First-principles data

| crystal | case | theory | remark | O 1s XPS binding energy shift (initial-state approximation) referenced to the mean of all O sites in the defect-free film [eV] | change in the atom's initial-state O 1s binding energy on introducing the defect [eV] |
|---|---|---|---|---|---|
| amorphous InGaZnO4 cooled from the melt at 3 K/ps | O atom (bonded to 3 Ga and 1 Zn; 3.45 Å from the defect) at an O vacancy holding one H (charge -1; as H on metal; the missing O was bonded to 2 In and 1 Ga; nearest metals Ga at 1.7 Å, In at 1.8 Å, In at 2.2 Å, Ga at 3.3 Å and Zn at 3.5 Å) | r2SCAN | not checked against measurements; a learned potential made the glass; it may ionize in a larger cell; metals trap two of the electrons, and in HSE06 such forms are almost never as stable as charge +1; without the cell's charged background, about 0.2 eV higher per unit of positive charge; with the core hole its sign may differ | 0.28 | -0.28 |